Calculations on an O atom (of a hydroxyl; neighbours Ga at 1.91 Å (which has 5 O), In at 2.18 Å (5 O); H at 0.973 Å; 0.97 Å from the defect) at interstitial H (charge -1; as a hydroxyl; nearest metals Ga at 2.4 Å, In at 2.8 Å, In at 2.8 Å, Ga at 2.9 Å and Zn at 2.9 Å) in InGaZnO4 (amorphous, low density, 5.53 g/cm³) with r2SCAN meta-GGA (remark: such values missed their lab check; a learned potential made the glass; it may ionize in a larger cell; metals trap two of the electrons, and in HSE06 such forms are almost never as stable as charge +1; includes a lasting rearrangement of the glass) yield a nuclear quadrupole coupling constant C_Q of ¹⁷O of -6.40 MHz and an asymmetry parameter η of the electric field gradient tensor of 0.55.